DFT results

transition-state theory on optB88-vdW//r²SCAN+rVV10 run on amorphous HfO2 with 6.7 OH per nm², reaction [C4H9S]* + ZrCl4 → Cl* + [C4H9S]ZrCl3 at a full inhibitor layer of butanethiol (bound by BuSH + OH* → C4H9S* + H2O; 3.3 per nm²), less one molecule per cell,, 1.19 nm² cell, gas at 10 Pa (remark: not checked against measurements; from a constrained structure, not a true saddle; one patch of a glass that a learned potential made; the separated products may be too high; with estimated vibrations) finished: log10 of the net rate per site in s⁻¹, ignoring competing reactions (150 °C) = -6.2, log10 of the net rate per site in s⁻¹, ignoring competing reactions (250 °C) = -0.9, log10 of the net rate per site in s⁻¹, ignoring competing reactions (350 °C) = 1.6
transition-state theory on ωB97M-V//r²SCAN+rVV10 run on amorphous SiO₂ with 4.1 OH per 100 Å² of surface, reaction [C8H17O3P]H* + Hf(NMe2)4 → [C8H17O3P]Hf(NMe2)3* + HNMe2 (Hf(NMe2)4 = tetrakis(dimethylamido)hafnium) at a full inhibitor layer of octylphosphonic acid (bound by OctPO3H2 + OH* → PC8H18O3* + H2O; 4.1 per nm²), less one molecule per cell,, 1.45 nm² slab cell, gas phase at 10 Pa (remark: not checked against measurements; a higher saddle may lie on the way; an unconfirmed saddle; one patch of a glass that a learned potential made; the reference layer relaxed to a lower form; the separated products may be too high; the slab has a lower form; with estimated vibrations) finished: log10 of the net rate per site in s⁻¹, ignoring competing reactions (150 °C) = 3.8, log10 of the net rate per site in s⁻¹, ignoring competing reactions (250 °C) = 2.6, log10 of the net rate per site in s⁻¹, ignoring competing reactions (350 °C) = 1.8
transition-state theory on r²SCAN+rVV10 run on wurtzite-type CoO(0001) surface with a bridging OH coverage of 5.7 nm⁻² (model of the native oxide of Co), reaction O-H* + HfCl4 → O-HfCl3* + HCl at a full inhibitor layer of (dimethylamino)trimethylsilane (bound by SiMe3(NMe2) + H* → SiC3H9* + C2H7N; 2.8 per nm²), less one molecule per cell,, 1.40 nm² slab cell, gas phase at 10 Pa (remark: not checked against measurements; from a constrained structure, not a true saddle; the products lie above the transition state; with estimated vibrations) finished: log10 of the net rate per site in s⁻¹, ignoring competing reactions (150 °C) = -1.5, log10 of the net rate per site in s⁻¹, ignoring competing reactions (250 °C) = 1.8, log10 of the net rate per site in s⁻¹, ignoring competing reactions (350 °C) = 3.8
transition-state theory on optB88-vdW//r²SCAN+rVV10 run on amorphous MoO3 with 4.1 OH per nm² (a model of molybdenum's native oxide), carrying the product of Mo(cht)(CO)3 → Mo(cht)(CO)2* + CO, reaction Mo(cht)(CO)2* + H2 → MoH(cht)(CO)2* + H* (with that H on an atom that held the fragment), 1.46 nm² slab cell, gas phase at 10 Pa (remark: not checked against measurements; a higher saddle may lie on the way; a lower path may exist; a spin crossing wasn't calculated; one patch of a glass that a learned potential made; the adsorbed and transition states count from slightly different forms of the surface; the precursor's own reaction is doubtful; the product can fall back, so it assumes a further step that takes 1 s; the reference surface relaxed to a lower form; the surface rearranged as it relaxed; with estimated vibrations) finished: log10 of the net rate per site in s⁻¹, ignoring competing reactions (150 °C) = -17.2, log10 of the net rate per site in s⁻¹, ignoring competing reactions (250 °C) = -13.2, log10 of the net rate per site in s⁻¹, ignoring competing reactions (350 °C) = -11.6, log10 of the net rate per site in s⁻¹, ignoring competing reactions (450 °C) = -11.4
transition-state theory on r²SCAN+rVV10 run on clean (0001) facet of Co, reaction CoCp(CO)2 → Co(CO)2* + C5H5* (CoCp(CO)2 = dicarbonyl(cyclopentadienyl)cobalt) at a full inhibitor layer of acetylacetone (enol) (bound by Hacac → C5H7O2* + ½ H2; 2.7 per nm²), less one molecule per cell,, 1.47 nm² slab cell, gas phase at 10 Pa (remark: not checked against measurements; from a constrained structure, not a true saddle; other bonds change too; the product can fall back, so it assumes a further step that takes 1 s; with estimated vibrations) finished: log10 of the net rate per site in s⁻¹, ignoring competing reactions (150 °C) = -7.8, log10 of the net rate per site in s⁻¹, ignoring competing reactions (250 °C) = -6.2, log10 of the net rate per site in s⁻¹, ignoring competing reactions (350 °C) = -5.2
transition-state theory on rev-vdW-DF2//r²SCAN+rVV10 run on clean (111) facet of Cu, reaction [C4H9S]* + RuCpEt(CO)2 → Et* + [C4H9S]Ru(C5H5)(CO)2 (RuCpEt(CO)2 = dicarbonyl(cyclopentadienyl)(ethyl)ruthenium) at a full inhibitor layer of butanethiol (bound by BuSH → C4H9S* + ½ H2; 6.1 per nm²), 1.48 nm² slab cell, gas phase at 10 Pa (remark: not checked against measurements; a surface atom is drawn up, over an unknown barrier; an inhibitor lifts off the surface, over an unknown barrier; from a constrained structure, not a true saddle; the final products' energy is unknown; with estimated vibrations) finished: log10 of the net rate per site in s⁻¹, ignoring competing reactions (150 °C) = -57.0, log10 of the net rate per site in s⁻¹, ignoring competing reactions (250 °C) = -46.5, log10 of the net rate per site in s⁻¹, ignoring competing reactions (350 °C) = -39.3
transition-state theory on rev-vdW-DF2//r²SCAN+rVV10 run on clean (110) facet of W, reaction [C3H2N2]H* + MoCl5 → [C3H2N2]MoCl4* + HCl at a full inhibitor layer of imidazole (bound by imidazole → C3H3N2* + ½ H2; 6.1 per nm²), 1.48 nm² slab cell, gas phase at 10 Pa (remark: not checked against measurements; each molecule is taken to wait as the bound ion; from a constrained structure, not a true saddle; the adsorbed precursor is ionized, so this holds only at about one per cell; with estimated vibrations) finished: log10 of the net rate per site in s⁻¹, ignoring competing reactions (250 °C) = -10.7, log10 of the net rate per site in s⁻¹, ignoring competing reactions (400 °C) = -5.8, log10 of the net rate per site in s⁻¹, ignoring competing reactions (550 °C) = -2.7
transition-state theory on r²SCAN+rVV10 run on clean (0001) facet of Ru, reaction Hf(NMe2)4 → Hf(NMe2)3* + NMe2* (Hf(NMe2)4 = tetrakis(dimethylamido)hafnium) at a full inhibitor layer of 1,2-ethanedithiol (bound by ethanedithiol → C2H5S2* + ½ H2; 3.2 per nm²), less one molecule per cell,, 1.57 nm² slab cell, gas phase at 10 Pa (remark: not checked against measurements; an unconfirmed saddle; the inhibitors move aside, over an unknown barrier; the product can fall back, so it assumes a further step that takes 1 s; with estimated vibrations) finished: log10 of the net rate per site in s⁻¹, ignoring competing reactions (150 °C) = -13.2, log10 of the net rate per site in s⁻¹, ignoring competing reactions (250 °C) = -14.5, log10 of the net rate per site in s⁻¹, ignoring competing reactions (350 °C) = -15.4
transition-state theory on optB88-vdW//r²SCAN+rVV10 run on bare Mo(110), reaction MoO2Cl2 → MoOCl2* + O* at a full inhibitor layer of 1-octanethiol (bound by OctSH → C8H17S* + ½ H2; 5.9 per nm²), less one molecule per cell,, 1.54 nm² cell, gas at 10 Pa (remark: not checked against measurements; from a constrained structure, not a true saddle; its electronic state is in doubt; the inhibitors move aside, over an unknown barrier; the reference layer relaxed to a lower form; the top may be a constrained point on the way into the layer; with estimated vibrations) finished: log10 of the net rate per site in s⁻¹, ignoring competing reactions (250 °C) = 0.6, log10 of the net rate per site in s⁻¹, ignoring competing reactions (400 °C) = 0.4, log10 of the net rate per site in s⁻¹, ignoring competing reactions (550 °C) = 0.3
transition-state theory on r²SCAN+rVV10 run on a-Si₃N₄ with 4.3 NH₂/nm² and 4.3 NH/nm², reaction N-H* + Ru(EtCp)2 → N-Ru(EtCp)* + EtCpH (Ru(EtCp)2 = bis(ethylcyclopentadienyl)ruthenium) at a full inhibitor layer of (3-aminopropyl)triethoxysilane (bound by APTES → SiC9H22NO3* + H*; 1.7 per nm²), less one molecule per cell,, 1.16 nm² slab cell, gas phase at 10 Pa (remark: not checked against measurements; an unconfirmed saddle; its edge-sharing tetrahedra may be unusually reactive; one patch of a glass that a learned potential made; the separated products may be too high; the slab has a lower form; with estimated vibrations) finished: log10 of the net rate per site in s⁻¹, ignoring competing reactions (150 °C) = -20.6, log10 of the net rate per site in s⁻¹, ignoring competing reactions (250 °C) = -16.0, log10 of the net rate per site in s⁻¹, ignoring competing reactions (350 °C) = -12.9
transition-state theory on rev-vdW-DF2//r²SCAN+rVV10 run on hydroxylated (0001) surface of wurtzite ZnO with 5.6 bridging OH groups per nm², reaction [C6H6N]* + Hf(NMe2)4 → NMe2* + [C6H6N]Hf(NMe2)3 (Hf(NMe2)4 = tetrakis(dimethylamido)hafnium) at a full inhibitor layer of aniline (bound by aniline + OH* → C6H6N* + H2O; 4.9 per nm²), less one molecule per cell,, 1.44 nm² slab cell, gas phase at 10 Pa (remark: not checked against measurements; a higher saddle may lie on the way; a surface atom is drawn up, over an unknown barrier; in the adsorbed product the ligand only bridges to the surface; no saddle was found; other bonds change too; the polar slab has an unscreened field; the products lie above the transition state; with estimated vibrations) finished: log10 of the net rate per site in s⁻¹, ignoring competing reactions (150 °C) = -30.1, log10 of the net rate per site in s⁻¹, ignoring competing reactions (250 °C) = -23.9, log10 of the net rate per site in s⁻¹, ignoring competing reactions (350 °C) = -20.0
transition-state theory on optB88-vdW//r²SCAN+rVV10 run on clean distorted cubic-phase TaN(100), reaction butanal → C4H7O* + H* (by C-H scission, with the H going to the surface's N), 1.54 nm² slab cell, gas phase at 10 Pa (remark: r2SCAN+rVV10 missed its lab check on sticking probabilities; a bond of the adsorbed molecule is much longer than in the gas; its electronic state is in doubt; the ideal slab's distortion is peculiar to this cell; the product can fall back, so it assumes a further step that takes 1 s) finished: log10 of the net rate per site in s⁻¹, ignoring competing reactions (150 °C) = -13.3, log10 of the net rate per site in s⁻¹, ignoring competing reactions (250 °C) = -10.9, log10 of the net rate per site in s⁻¹, ignoring competing reactions (350 °C) = -9.3, log10 of the net rate per site in s⁻¹, ignoring competing reactions (450 °C) = -8.2
transition-state theory on r²SCAN+rVV10 run on Si(100)-(2×1), with one OH and one H on each dimer, and every OH on the same side of the row, reaction Ru(tmm)(CO)3 → Ru(tmm)(CO)2* + CO (Ru(tmm)(CO)3 = tricarbonyl(trimethylenemethane)ruthenium) at a full inhibitor layer of (dimethylamino)trimethylsilane (bound by SiMe3(NMe2) + H* → SiC3H9* + C2H7N; 3.4 per nm²), 1.18 nm² cell, gas at 10 Pa (remark: not checked against measurements; a surface atom is drawn up, over an unknown barrier; from a constrained structure, not a true saddle; its electronic state is in doubt; other bonds change too; the final products' energy is unknown; with estimated vibrations) finished: log10 of the net rate per site in s⁻¹, ignoring competing reactions (150 °C) = -65.6, log10 of the net rate per site in s⁻¹, ignoring competing reactions (250 °C) = -53.2, log10 of the net rate per site in s⁻¹, ignoring competing reactions (350 °C) = -44.7
transition-state theory on HSE06-D3(BJ)//r²SCAN+rVV10 run on hydroxylated hexagonal La2O3(0001), with 10.0 OH per nm², reaction Ru(dmbd)(CO)3 → Ru(dmbd)(CO)2* + CO (Ru(dmbd)(CO)3 = tricarbonyl(2,3-dimethylbutadiene)ruthenium), 1.20 nm² cell, gas at 10 Pa (remark: r2SCAN+rVV10 missed its lab check on sticking probabilities; a lower path may exist; the slab has a lower form; the surface has many forms, and lower ones may exist) finished: log10 of the net rate per site in s⁻¹, ignoring competing reactions (150 °C) = -8.7, log10 of the net rate per site in s⁻¹, ignoring competing reactions (250 °C) = -7.3, log10 of the net rate per site in s⁻¹, ignoring competing reactions (350 °C) = -6.4, log10 of the net rate per site in s⁻¹, ignoring competing reactions (450 °C) = -5.7
transition-state theory on optB88-vdW//r²SCAN+rVV10 run on clean TiN(100), reaction Ru(EtCp)2 → C14H17Ru* + H* (by C-H scission, on the surface's metal atoms; Ru(EtCp)2 = bis(ethylcyclopentadienyl)ruthenium) at a full inhibitor layer of p-toluidine (bound by toluidine → C7H8N* + ½ H2; 5.6 per nm²), 1.78 nm² slab cell, gas phase at 10 Pa (remark: not checked against measurements; a surface atom is drawn up, over an unknown barrier; from a constrained structure, not a true saddle; its electronic state is in doubt; the final products' energy is unknown; with estimated vibrations) finished: log10 of the net rate per site in s⁻¹, ignoring competing reactions (150 °C) = -77.7, log10 of the net rate per site in s⁻¹, ignoring competing reactions (250 °C) = -63.0, log10 of the net rate per site in s⁻¹, ignoring competing reactions (350 °C) = -53.0
transition-state theory on rev-vdW-DF2//r²SCAN+rVV10 run on disordered RuO₂ layer on Ru(0001), with 3.8 OH per nm² (a model of ruthenium's native oxide), reaction O-H* + WF6 → O-WF5* + HF, 1.57 nm² slab cell, gas phase at 10 Pa (remark: this method missed its lab check on sticking probabilities; a lower path may exist; includes a rearrangement of the surface; its electronic state is in doubt; one patch of a glass that a learned potential made; other bonds change too) finished: log10 of the net rate per site in s⁻¹, ignoring competing reactions (150 °C) = -0.8